YHf2N3 (space group P-3m1, no. 164) | GGA-PBEsol | surface energy for the energetically favored orientation and termination: 1.56 J m-2 | work function of the most stable termination of the lowest-energy surface: 2.04 eV
Ba5PtAuAl18 (space group P-1) | r²SCAN | surface energy for the energetically favored orientation and termination: 0.73 J m-2
Ba2Sc4Os2SnGe (space group P4/nmm) | r²SCAN | surface energy for the energetically favored orientation and termination: 0.22 J m-2 | work function of the most stable termination of the lowest-energy surface: 2.07 eV
BaNi2P4 (space group Cccm) | r²SCAN | surface energy for the energetically favored orientation and termination: 0.47 J m-2
Ba2YPd3 (space group P-4m2, no. 115) | r²SCAN | surface energy for the energetically favored orientation and termination: 0.22 J m-2 | work function of the most stable termination of the lowest-energy surface: 2.01 eV
BaLa4Y3Sb3Te5 (space group P4/mmm, no. 123) | r2SCAN+rVV10 | surface energy for the energetically favored orientation and termination: 0.47 J m-2 | work function of the most stable termination of the lowest-energy surface: 1.35 eV
BaZr12C9O6 (space group Cmcm, no. 63) | r²SCAN | surface energy for the energetically favored orientation and termination: 0.61 J m-2 | work function of the most stable termination of the lowest-energy surface: 1.38 eV
SrCaRh4 (space group P-3m1, no. 164) | r²SCAN | surface energy for the energetically favored orientation and termination: 0.80 J m-2 | work function of the most stable termination of the lowest-energy surface: 1.88 eV